rVV10 predicts that Hg3As2Br2 [P-1] has a bulk modulus of 23 GPa.